With GGA-PBEsol, we obtain for polar orthorhombic (Pca21) HfO2 with Al on 6.25% of the cation sites and Nb on 6.25% of the cation sites ((001) film at -2% biaxial strain, one quasi-random Hf28Al2Nb2O64 cell, uniform polarization reversal through the tetragonal structure) (remark: not checked against measurements; the tetragonal structure is distorted) a switching barrier of 73.0 meV per formula unit, an energy of the reversed state relative to the start, with the dopants left in place of 3.0 meV per formula unit and a spontaneous polarization (half the charge switched along c) of 57.5 μC/cm².
With LDA, we obtain for polar orthorhombic HfO₂ (space group Pca2_1) with 12.5% of the cations replaced by Al and 6.25% by Mo (zero stress, single Hf₂₆Al₄Mo₂O₆₄ SQS, homogeneous polarization switching via the tetragonal phase) (remark: not checked against measurements; the tetragonal structure is distorted) a switching barrier of 27.3 meV per formula unit, an energy of the reversed state relative to the start, with the dopants left in place of -13.8 meV per formula unit and a spontaneous polarization (half the charge switched along c) of 47.2 μC/cm².
Calculations on wurtzite AlN with 16.7% Zn and 16.7% Ti on the cation sublattice ((0001)-oriented film at -3% epitaxial strain, biaxial, one Al₃₂Zn₈Ti₈N₄₈ special quasirandom structure, uniform switching through the hexagonal layered (h-BN-type) phase) with LDA (remark: not checked against measurements) yield a switching barrier of 542.8 meV per formula unit, an energy of the reversed state relative to the start, with the dopants left in place of -2.0 meV per formula unit and a spontaneous polarization (half the charge switched along c) of 146.0 μC/cm².
With r²SCAN, we obtain for polar orthorhombic (Pca21) HfO2 with Gd on 6.25% of the cation sites and compensating vacancies on 1.56% of the O sites ((111) film at +1% biaxial strain, one quasi-random Hf30Gd2O63 cell, uniform polarization reversal with the polar and spacer layers swapping roles) (remark: not checked against measurements; another path to the same state is lower) a switching barrier of 62.9 meV per formula unit.
Calculations on polar orthorhombic (Pca21) HfO₂ with La on 6.25% of the cation sites and compensating vacancies on 1.56% of the O sites (uniform cation-plane-crossing switching path through Pbcm (oxygen crosses), (111) film, ε_biax = +1%, one quasirandom Hf₃₀La₂O₆₃ cell) with LDA (remark: not checked against measurements) yield a switching barrier of 155.2 meV per formula unit, an energy of the reversed state relative to the start, with the dopants left in place of 1.9 meV per formula unit and a spontaneous polarization (half the charge switched along c) of 67.4 μC/cm².
Calculations on polar orthorhombic HfO₂ (space group Pca2_1) with 9.38% of the cations replaced by Sc and 9.38% by V (no applied stress, one quasirandom Hf₂₆Sc₃V₃O₆₄ supercell, lowest-energy route found for polarity inversion of 32 f.u., path unconstrained) with r2SCAN+rVV10 (remark: not checked against measurements) yield a switching barrier of 26.7 meV per formula unit.
Calculations on polar orthorhombic ZrO₂ (space group Pca2_1) with 6.25% of the cations replaced by La and 6.25% by Ta (uniform switching through the tetragonal structure, (001) film, ε_biax = 0%, one quasirandom Zr₂₈La₂Ta₂O₆₄ cell) with r2SCAN+rVV10 (remark: not checked against measurements) yield a switching barrier of 32.2 meV per formula unit, an energy of the reversed state relative to the start, with the dopants left in place of -6.7 meV per formula unit and a spontaneous polarization (half the charge switched along c) of 50.9 μC/cm².
Calculations on polar orthorhombic (Pca21) ZrO₂ with In on 6.25% of the cation sites and compensating vacancies on 1.56% of the O sites ((001) film, -2% biaxial strain, Zr₃₀In₂O₆₃ SQS cell, homogeneous polarization switching with polar and spacer layers interchanged) with LDA (remark: not checked against measurements) yield a switching barrier of 31.8 meV per formula unit, an energy of the reversed state relative to the start, with the dopants left in place of 15.7 meV per formula unit and a spontaneous polarization (half the charge switched along c) of 56.4 μC/cm².